When a Ga atom (bonded to 4 O; 3.70 Å from the defect) at an O vacancy holding one H (charge -1; as H on metal; the missing O was bonded to 3 Ga; nearest metals Ga at 1.5 Å, Ga at 1.7 Å, Ga at 2.1 Å, Zn at 3.6 Å and Ga at 3.6 Å) in amorphous Ga-Zn-O with Ga:Zn = 2:1 is calculated with LAK on r2SCAN geometries (remark: such values missed their lab check; a learned potential made the glass; metals trap two of the electrons), the ⁷¹Ga NMR quadrupolar coupling parameter C_Q is -22.5 MHz.
When the Y_Zr–La_Hf pair in ordered Hf0.5Zr0.5O2 (Pc, No. 7) (polar orthorhombic phase, Hf and Zr in alternate (001) planes, charge 0, atom: O with 1 Zr at 2.07 Å, 1 Hf at 2.15 Å, 1 La at 2.27 Å and 1 Y at 2.30 Å, 2.3 Å from the defect) is calculated with r2SCAN ΔSCF (remark: such values missed their lab check), the O 1s XPS chemical shift vs. the equivalent site in the defect-free crystal is -0.41 eV, the O 1s BE shift referenced to the mean over O sites in the pristine host is -0.19 eV, the initial-state contribution to the O 1s core-level shift relative to the same site in the perfect crystal is -0.44 eV and the final-state term of the O 1s CLS (referenced to the equivalent site in the defect-free bulk) is 0.03 eV.
We ran HSE06 ΔSCF on r2SCAN+rVV10 geometries on a C atom (in C2H6GaO3; bonded to 3 H and Ga) of the adsorbed product of the step O-GaMe2* + O3 → O-GaMe(OOOMe)* (earlier: GaMe3 binds at O-H and loses Me as CH4) on α-cristobalite SiO2(101) with 4.9 single silanols per nm² (coverage 0.61 per nm²) (remark: not checked against measurements; the product may have lower forms) and found that its C 1s CLS (ref.: C bonded to 3 H and Ga in GaMe3 gas) is 0.26 eV.
When wurtzite-structure Zn0.67Mg0.33O with 16.7% of its cation sites occupied by Sr (0 GPa, Zn24Mg16Sr8O48 quasirandom supercell, single configuration) is calculated with r2SCAN+rVV10 (remark: not checked against measurements), the unit-cell edge length a is 3.362 angstrom and the c-axis lattice parameter is 5.245 angstrom.
When one triplet O2 molecule in glassy Al3O3N (lowest-energy interstitial site of one cell, centre 2.18 Å from the nearest pristine host atom, shortest contact with the host O···Al 2.16 Å) is calculated with r2SCAN+rVV10 (remark: not checked against measurements; a learned potential made the glass; the search can miss sites where the gas takes an electron or reacts; the gas is partly an ion, which semilocal DFT favours; another electronic state may be lower), the solution energy (relative to the free gas, negative if bound) is 1.09 eV and the E_sol(with ZPE) − E_sol(without ZPE) is 0.06 eV.
We ran RPBE//r2SCAN+rVV10 on the etch step (*Ge)GeF3 + H(g) → *Ge• + GeHF3(g) (H• breaking the last Ge-Ge back bond; once the site has reacted with 2 F2) on Si0.5Ge0.5(100)(2×1) with one F per dimer atom (surface area of 1.22 nm² per cell) (remark: r2SCAN+rVV10 missed its lab check on barriers; its electronic state is in doubt; no saddle was found; one random arrangement of the alloy; semilocal DFT tends to lower or remove radicals' barriers) and found that its effective barrier including desorption, defined as the largest rise from any state to a later state is 0.00 eV.
When MoO2I2 on I/Mo(321) at an I precoverage of 5.4 atoms/nm² (in-plane cell area 1.11 nm²) is calculated with rev-vdW-DF2 (remark: the layer rearranges into a higher form than its reference, and a lower one may exist), the sum of net atomic Bader charges over the adsorbate is -1.93 e, the adsorption-induced work function shift Δφ is 0.11 eV and the highest unscaled harmonic adsorbate frequency ω_max is 556 cm-1.
We ran rev-vdW-DF2 on acac dissociation from adsorbed Ir(acac)(CO)2 into Ir(CO)2* + acac* on Al-precovered Ir(111) (11.2 Al/nm²) (1.61 nm² cell, acac: acetylacetonate) (remark: this method missed its lab check on clean surfaces' barriers; the surface itself rearranges; a bond is so stretched that an adsorbate may be little more than its pieces; the layer rearranges into a higher form than its reference, and a lower one may exist; it may split as it lands; the search may have missed a lower arrangement of the layer; no saddle was found on the path) and found that its ΔE_max of the proposed path vs. adsorbed reactant is 0.08 eV.